Calculated properties

formula  symmetry  functional  result
K2CrCl5·H2O  Pnma  HSE06  calculated smallest direct band-gap energy E$_{g}$,dir 4.30 eV
RbAgZrSe$_{2}$S  P2$_{1}$/m  HSE06  calculated smallest direct band-gap energy E$_{g}$,dir 1.27 eV; calculated band gap with SOC 1.14 eV
C$_{14}$H$_{18}$O$_{12}$S$_{2}$Zn  P$\bar{1}$  HSE06  calculated smallest direct band-gap energy E$_{g}$,dir 3.74 eV; calculated band gap with SOC 3.70 eV
PuSbO$_{5}$  C2/c  HSE06  calculated smallest direct band-gap energy E$_{g}$,dir 3.22 eV
Mn$_{5}$(SO$_{3}$)$_{2}$(SO$_{4}$)(OH)$_{4}$·2H$_{2}$O  P2$_{1}$/m  HSE06  calculated smallest direct band-gap energy E$_{g}$,dir 4.81 eV
SnTaV$_{2}$O$_{8}$  Cmmm  HSE06  calculated smallest direct band-gap energy E$_{g}$,dir 0.99 eV
Li$_{2}$CeMnCl$_{8}$  P2/m  HSE06  calculated smallest direct band-gap energy E$_{g}$,dir 1.55 eV
K$_{2}$TlBO$_{3}$  Pmmn  r2SCAN  calculated smallest direct band-gap energy E$_{g}$,dir 2.71 eV; calculated band gap with SOC 2.55 eV